First-principles data

r²SCAN predicts that SnHf2Sc (Cmcm) has a density of 9.26 g/cm³, an energy above competing phases of -23 meV/atom, a cohesive energy of 5.44 eV/atom and a states at Fermi level of 0.52 per eV per atom. r²SCAN predicts that VNbO5 (Pnma) has a density of 3.22 g/cm³, an energy above competing phases of -35 meV/atom and a cohesive energy of 6.33 eV/atom. r²SCAN gives KLi3Te2 (C2/m) a density of 3.14 g/cm³, an energy above competing phases of 56 meV/atom and a cohesive energy of 2.86 eV/atom. r²SCAN gives AlF3 (Cmcm) a density of 2.86 g/cm³, an energy above competing phases of 8 meV/atom and a cohesive energy of 5.42 eV/atom. As measured, AlF3 (R-3c) has a density of 3.07 g/cm³ (288 to 298 K) and a cohesive energy of 2067.5 kJ/mol, or 5.3571 eV per atom (298.15 K, enthalpy of atomisation at 298 K). r²SCAN predicts that Sc5C (R-3m) has a density of 3.02 g/cm³, an energy above competing phases of 38 meV/atom, a cohesive energy of 4.88 eV/atom and a states at Fermi level of 0.72 per eV per atom. r²SCAN predicts that Nb8LaO14 (Pbam) has a density of 6.51 g/cm³, an energy above competing phases of 14 meV/atom, a cohesive energy of 6.92 eV/atom and a states at Fermi level of 0.16 per eV per atom. r²SCAN predicts that YNaS2 (R-3m) has a density of 3.24 g/cm³, an energy above competing phases of -164 meV/atom and a cohesive energy of 4.92 eV/atom. r²SCAN predicts that V3LiO6 (R3) has a density of 4.45 g/cm³, an energy above competing phases of 34 meV/atom and a cohesive energy of 5.87 eV/atom. r²SCAN predicts that Si2CN4 (Aea2) has a density of 2.23 g/cm³, an energy above competing phases of 85 meV/atom and a cohesive energy of 5.93 eV/atom. r2SCAN+rVV10 gives ErCs3F6 (C2/m) a density of 4.94 g/cm³ and an energy above competing phases of -7 meV/atom. r2SCAN+rVV10 gives HgAgNd (P-6m2) a density of 10.64 g/cm³, an energy above competing phases of -6 meV/atom and a states at Fermi level of 0.44 per eV per atom. r²SCAN gives SrSi6N8 (Imm2) a density of 3.48 g/cm³, an energy above competing phases of -4 meV/atom and a cohesive energy of 5.83 eV/atom. r²SCAN gives HfZrMo4 (F-43m) a density of 9.99 g/cm³, an energy above competing phases of 1 meV/atom and a states at Fermi level of 0.49 per eV per atom. r2SCAN+U predicts that NiLiO2 (C2/m) has a density of 4.87 g/cm³, an energy above competing phases of 21 meV/atom and a states at Fermi level of 0.05 per eV per atom. Measurements on NiLiO2 (layered, R-3m) find a density of 4.7 g/cm³. r²SCAN gives Al2YSi2 (P-3m1) a density of 3.30 g/cm³, an energy above competing phases of -12 meV/atom, a cohesive energy of 4.54 eV/atom and a states at Fermi level of 0.31 per eV per atom. r²SCAN gives Ir5La2B4 (Fmmm) a density of 13.36 g/cm³, an energy above competing phases of -15 meV/atom, a cohesive energy of 7.01 eV/atom and a states at Fermi level of 0.26 per eV per atom. r2SCAN+U gives FeMnY2O6 (P21/c) a density of 5.64 g/cm³ and an energy above competing phases of 8 meV/atom. r²SCAN gives Pd3Rh (I4/mmm) a density of 11.85 g/cm³, an energy above competing phases of 57 meV/atom, a cohesive energy of 4.37 eV/atom and a states at Fermi level of 0.86 per eV per atom. r²SCAN gives CdAg2SiS4 (I-42m) a density of 4.52 g/cm³, an energy above competing phases of 14 meV/atom and a cohesive energy of 3.46 eV/atom. r2SCAN+rVV10 predicts that Pt3SrO6 (Cmmm) has a density of 10.43 g/cm³, an energy above competing phases of 27 meV/atom and a cohesive energy of 4.95 eV/atom. r²SCAN gives InCuTi2 (P4/mmm) a density of 6.79 g/cm³, an energy above competing phases of 47 meV/atom, a cohesive energy of 4.08 eV/atom and a states at Fermi level of 0.60 per eV per atom. r²SCAN predicts that ω-Hf has a density of 13.44 g/cm³, an energy above competing phases of 34 meV/atom, a cohesive energy of 6.33 eV/atom and a states at Fermi level of 0.67 per eV per atom. In experiments on Hf (P63/mmc), the cohesive energy is 607 kJ/mol, or 6.29 eV per atom (atomization enthalpy at 298 K). In experiments on Hf (alpha, hcp, P63/mmc), the density is 13.09 g/cm³. r²SCAN gives Zn2Sn2AsP3 (C2) a density of 4.79 g/cm³, an energy above competing phases of 3 meV/atom and a cohesive energy of 3.08 eV/atom. r2SCAN+rVV10 gives SnBaLi2Te4 (I-42m) a density of 4.88 g/cm³, an energy above competing phases of 2 meV/atom and a cohesive energy of 3.43 eV/atom. r²SCAN gives SrGaBO3F2 (P-62c) a density of 4.66 g/cm³, an energy above competing phases of 36 meV/atom and a cohesive energy of 5.66 eV/atom. r2SCAN+rVV10 predicts that BiSbSeBr (R-3m) has a density of 6.38 g/cm³, an energy above competing phases of 19 meV/atom and a cohesive energy of 2.84 eV/atom. r²SCAN gives Ir6SrB4 (P6/mmm) a density of 13.50 g/cm³, an energy above competing phases of 63 meV/atom, a cohesive energy of 6.65 eV/atom and a states at Fermi level of 0.38 per eV per atom. r2SCAN+rVV10 gives Nb2Cs3S11 (P21/c) a density of 3.34 g/cm³, an energy above competing phases of -15 meV/atom and a cohesive energy of 4.15 eV/atom. revTPSS predicts that Ga2Co21B6 (Fm-3m) has a density of 8.73 g/cm³ and a states at Fermi level of 1.06 per eV per atom. r2SCAN+rVV10 predicts that HgCd2Te3 (Cc) has a density of 6.46 g/cm³, an energy above competing phases of 4 meV/atom and a cohesive energy of 2.21 eV/atom. HSE06 gives TiSmO3Cl (C2/m) a density of 5.02 g/cm³ and an energy above competing phases of -15 meV/atom. optB86b-vdW predicts that Nb2CS2 (R-3m) has a density of 5.48 g/cm³, an energy above competing phases of 9 meV/atom and a states at Fermi level of 0.30 per eV per atom.